Computed values

1. PtHg2 (P4/mmm): PBEsol calculated band-gap energy 0.00 eV
2. ScAlTiO5 (Amm2): r²SCAN B_0 187 GPa
3. LiSnBi2Sb (R-3m): r2SCAN+rVV10 formation enthalpy -0.18 eV per atom
4. CuAlGe2As4 (I-4), wavelength: 193: HSE06 real part of the complex refractive index at 193 nm from HSE06 bands 1.69, Δn at 193 nm (HSE06 bands) 0.007
5. Ag6GeSi2O9 (P2_12_12_1): HSE06 calculated band-gap energy 1.56 eV
6. Na2YScSeS3 (R3m): Meep, on r2SCAN with the gap of HSE06 wire-grid ER (193 nm) 47.8 dB, wire grid polariser transmission at 193 nm 28 %
7. RbBaP (P6_3/mmc): r2SCAN+rVV10 formation enthalpy -0.89 eV per atom
8. Hf7ZrO16 (P-1): r²SCAN shear modulus of elasticity 102 GPa, elastic modulus 262 GPa
9. Ti2NbCN2 (P6_3mc): r²SCAN net magnetization 0.00 Bohr magnetons per atom
10. MgTaN2 (P6_3/mmc): r²SCAN rms electron velocity at the Fermi level 3.58 10⁵ m/s, ω_p,a 2.83 eV, b-axis plasma frequency 2.83 eV, unscreened plasma frequency along c 2.27 eV
11. AgMg2AlSe4 (I-42m): r2SCAN+rVV10 r2SCAN phonon thermal conductivity in the a direction at 300 K from Boltzmann transport theory 2.55 W/(m·K), component of the lattice thermal conductivity tensor along b at 300 K (DFT-r2SCAN, BTE) 2.55 W/(m·K), lattice contribution to the c-axis thermal conductivity at 300 K from Boltzmann transport theory at the r2SCAN level 2.50 W/(m·K), κ-weighted median phonon MFP (r2SCAN, BTE, 300 K) 55.4 nm, mean κ_lat at 300 K with no phonon–isotope scattering (r2SCAN phonon BTE) 2.56 W/(m·K), r2SCAN BTE 4ph share of heat-carrying phonon scattering at T = 300 K 26.4 %
12. TiFeRuSi (P4/nmm): r²SCAN density 7.86 g/cm^3, formation energy ΔE_cp relative to the most competing phases 29 meV/atom, cohesive energy 5.80 eV per atom
13. TiP-type HfP (P63/mmc): r²SCAN calculated band-gap energy 0.00 eV
14. CaSn4Te5 (P4/nmm): r2SCAN+rVV10 shear modulus of elasticity 30 GPa, elastic modulus 73 GPa
15. GeSi2O6 (C2/c): r²SCAN B_0 28 GPa
16. Hg2In4Bi (P-1): r²SCAN mean atomic volume 27.3 Å3/atom